Within GGA-PBEsol, monoclinic MgTaVO₆ (Cm, no. 8) is found to have a hole effective mass (harmonic mean over directions) of 2.114 mₑ.
monoclinic NaAuH₂S₂ (Pm, no. 6) was studied in GGA-PBEsol (remark: doubtful), where its hole effective mass (harmonic mean over directions) equals 0.809 mₑ.
MgTe2O5 (C2/c) was studied in LDA (remark: doubtful), where its hole effective mass (harmonic mean over directions) equals 2.058 mₑ.
InAlN2 (P3m1) was studied in GGA-PBEsol, where its hole effective mass (harmonic mean over directions) equals 0.401 mₑ.
Within AK13, rhombohedral Cd₂HgZn₂Te₅ (R3m, no. 160) is found to have a hole effective mass (harmonic mean over directions) of 0.308 mₑ.
monoclinic C₁₂H₈AgN₅O₃ (C2, no. 5) was studied in r2SCAN+D3(BJ)-ATM, where its hole effective mass (harmonic mean over directions) equals 3.990 mₑ.
tetragonal Sr₂MoO₅ (I4mm, no. 107) (using the Ba₂MoO₅ cell parameters) was studied in HSE06 (remark: doubtful), where its hole effective mass (harmonic mean over directions) equals 3.733 mₑ.
monoclinic HgBr₃ (C2, no. 5) was studied in LDA, where its hole effective mass (harmonic mean over directions) equals 1.750 mₑ.
Within GGA-PBEsol, orthorhombic Sc₂Se₃ (Fddd, no. 70) is found to have a hole effective mass (harmonic mean over directions) of 0.292 mₑ.
orthorhombic Rb₂TaNbO₆ (Imm2, no. 44) ([010], [100] shear strain component = +3.38%) was studied in GGA-PBEsol (remark: doubtful), where its hole effective mass (harmonic mean over directions) equals 1.589 mₑ.
Within r²SCAN, rhombohedral Mg₅ZnSSe₅ (R3, no. 146) is found to have a hole effective mass (harmonic mean over directions) of 0.582 mₑ.
ZnAl2SnN4 (Pm) was studied in r2SCAN+rVV10, where its hole effective mass (harmonic mean over directions) equals 0.595 mₑ.
orthorhombic C₅H₃I₂N (Fmm2, no. 42) (+0.75% [100] uniaxial strain) was studied in r2SCAN+D3(BJ), where its hole effective mass (harmonic mean over directions) equals 1.028 mₑ, its ΔE vs. the undeformed cell equals 0.041 meV per atom and its axial stress under uniaxial loading (tensile positive) equals 0.107 GPa.
PtSn3S6Se2 (C2) was studied in r²SCAN, where its hole effective mass (harmonic mean over directions) equals 0.984 mₑ.
Within GLLB-SC, tetragonal SrHfO₃ (I4/mcm, no. 140) (-1.5% [110] uniaxial strain) (remark: doubtful) is found to have a hole effective mass (harmonic mean over directions) of 2.947 mₑ.
Within r²SCAN, tetragonal AgGaS₂ is found to have a hole effective mass (harmonic mean over directions) of 0.531 mₑ and a median energy of optical transitions of 6.097 eV.
Within OFR2, tetragonal MgLi₂SiSe₄ (I4̄2m, no. 121) is found to have a hole effective mass (harmonic mean over directions) of 1.267 mₑ.
Within GGA-PBEsol, trigonal Mg₃Zn₃Se₅Te (P3m1, no. 156) is found to have a hole effective mass (harmonic mean over directions) of 0.297 mₑ, a polycrystalline shear modulus in the Voigt-Reuss-Hill approximation of 19.14 GPa, a Young's modulus (Voigt–Reuss–Hill average) of 51.22 GPa, an elastic stiffness c11 of 84.62 GPa and an elastic stiffness c12 of 38.90 GPa.
Within LDA, Sr4CaSnS6 (C2/m) (remark: doubtful) is found to have a hole effective mass (harmonic mean over directions) of 2.366 mₑ.
Within GGA-PBEsol, tetragonal Cd₂GeSiN₄ (I4̄2m, no. 121) (ε_biax = +3% in the (001) plane) is found to have a hole effective mass (harmonic mean over directions) of 1.602 mₑ, a ΔE vs. the undeformed cell of 15.77 meV per atom and an average in-plane stress (tensile positive) of 6.849 GPa.
monoclinic Rb₂AgTlF₆ (C2/m, no. 12) (-2% [100] uniaxial strain) was studied in r²SCAN (remark: doubtful), where its hole effective mass (harmonic mean over directions) equals 1.929 mₑ.
orthorhombic PbAg₂GeO₄ (I222, no. 23) (at a pressure of 8 GPa) was studied in GGA-PBEsol, where its hole effective mass (harmonic mean over directions) equals 0.803 mₑ.
monoclinic Cd₄Se₃Te (Cm, no. 8) (under biaxial strain of +2.4% in the (100) plane, other dimensions fixed) was studied in vdW-DF-cx, where its hole effective mass (harmonic mean over directions) equals 0.170 mₑ, its ΔE vs. the undeformed cell equals 11.33 meV per atom and its average in-plane stress (tensile positive) equals 2.405 GPa.
Within AK13, rhombohedral Pb₂HgZn₂Te₅ (R3m, no. 160) (using the Cd₂HgZn₂Te₅ cell parameters) is found to have a hole effective mass (harmonic mean over directions) of 0.874 mₑ.
hexagonal LiNbO₂ (P6₃/mmc, no. 194) (-3.6% [112̄0] uniaxial strain) was studied in TASK, where its hole effective mass (harmonic mean over directions) equals 0.700 mₑ.
Within r2SCAN+D3(BJ), Si3GeO8 (I-42m) is found to have a hole effective mass (harmonic mean over directions) of 2.504 mₑ.
Within WC, orthorhombic Cs₃H₂F (Cmmm, no. 65) is found to have a hole effective mass (harmonic mean over directions) of 0.562 mₑ, a polycrystalline shear modulus in the Voigt-Reuss-Hill approximation of 10.06 GPa, a Young's modulus (Voigt–Reuss–Hill average) of 24.85 GPa, a frequency of the highest optical mode at Γ in the computed cell of 630.0 1/cm, a relative energy E_rel (reference: I4/mmm ordering) of 0.309 meV per atom and a polycrystalline Poisson's ratio ν (Hill average) of 0.235.
Within r2SCAN+D3(BJ), monoclinic CCl₃F₃Si (C2/m, no. 12) (+2.4% [100] uniaxial strain) (remark: doubtful) is found to have a hole effective mass (harmonic mean over directions) of 2.751 mₑ.
Within vdW-DF2, orthorhombic Al₄InP₂Sb₃ (Imm2, no. 44) (-0.75% [001] uniaxial strain) is found to have a hole effective mass (harmonic mean over directions) of 0.126 mₑ, a ΔE vs. the undeformed cell of 0.287 meV per atom and an axial stress under uniaxial loading (tensile positive) of -0.417 GPa.
triclinic C₁₀H₆Cl₂N₂S₂ (P1̄, no. 2) was studied in rVV10 (remark: doubtful), where its hole effective mass (harmonic mean over directions) equals 6.370 mₑ.
Within GGA-PBEsol, monoclinic Lu₂C₃N₆ (C2/m, no. 12) (remark: doubtful) is found to have a hole effective mass (harmonic mean over directions) of 1.328 mₑ.
Within GGA-PBEsol, cubic CuAlF₄ (P4̄3m, no. 215) (at a pressure of 4 GPa) (remark: doubtful) is found to have a hole effective mass (harmonic mean over directions) of 7.992 mₑ.